Computed values

Task: estimate the HISS result for interstitial hydrogen in amorphous indium tungsten oxide (In:W = 5:1) (E<sub>F</sub> − E<sub>CBM</sub> = 0, Δμ = 0 with respect to ½H<sub>2</sub>) (remark: a learned potential made the glass; not checked against measurements; single trapped electrons weren't searched, and may be lower in hybrids).
Answer: SD of E<sub>form</sub> over sites (charge state +1) 0.28 eV, SD of E<sub>form</sub> over sites (charge state -1) 0.38 eV and intersite standard deviation of the energy of formation at charge -1 (hydride centres only at charge -1) 0.33 eV

Task: estimate the HSE06 (relaxed in HSE06) result for an O vacancy in amorphous In-Ga-Sn-Zn oxide (In:Ga:Sn:Zn = 2:1:1:2) (E<sub>F</sub> − E<sub>CBM</sub> = 0, Δμ = 0 with respect to ½O<sub>2</sub>) (remark: a learned potential made the glass; not checked against measurements).
Answer: SD of E<sub>form</sub> over sites (charge state +2) 0.73 eV

Q: What does DFT-r2SCAN give for vacant O site in amorphous In–Si oxide (In:Si = 5:1) (E<sub>F</sub> − E<sub>CBM</sub> = 0, Δμ = 0 with respect to ½O<sub>2</sub>) (remark: a learned potential made the glass; not checked against measurements)?
A: The SD of E<sub>form</sub> over sites (charge state +2) is 0.77 eV.

Task: estimate the HISS result for interstitial O in amorphous In-Zn oxide (In:Zn = 2:1) (Fermi level at the conduction band minimum, against ½O2) (remark: a learned potential made the glass; not checked against measurements, and a related check on crystals missed).
Answer: SD of E<sub>form</sub> over sites (charge state -2) 0.32 eV

Q: What does DFT-HSE06 give for interstitial hydrogen in amorphous indium tin oxide (In:Sn = 5:1) (E<sub>F</sub> − E<sub>CBM</sub> = 0, Δμ = 0 with respect to ½H<sub>2</sub>) (remark: a learned potential made the glass; not checked against measurements; some of its traps are shallow in r2SCAN, and may ionise in a larger cell)?
A: The SD of E<sub>form</sub> over sites (charge state -1) is 0.58 eV.

Task: estimate the DFT-HSE06 result for an O vacancy filled by one H in amorphous Ga-Sn-Zn oxide, Ga:Sn:Zn atomic ratio 1:2:4 (E<sub>F</sub> − E<sub>CBM</sub> = 0, vs. ½O<sub>2</sub> and ½H<sub>2</sub>) (remark: a learned potential made the glass; not checked against measurements).
Answer: SD of E<sub>form</sub> over sites (charge state +1) 0.43 eV

Task: estimate the DFT-HSE06 result for substitutional F at the O site in a-InGaZnO with In:Ga:Zn = 2:1:2 (E<sub>F</sub> − E<sub>CBM</sub> = 0, vs. ½F<sub>2</sub> and ½O<sub>2</sub>) (remark: a learned potential made the glass; not checked against measurements; some sites trap no further electrons).
Answer: SD of E<sub>form</sub> over sites (charge state +1) 0.37 eV

Q: What does HISS give for O-site vacancy in amorphous quaternary In–Mg–Zn–O, In:Mg:Zn = 3:1:2 (E<sub>F</sub> − E<sub>CBM</sub> = 0, Δμ = 0 with respect to ½O<sub>2</sub>) (remark: a learned potential made the glass; not checked against measurements)?
A: The SD of E<sub>form</sub> over sites (charge state +2) is 0.81 eV.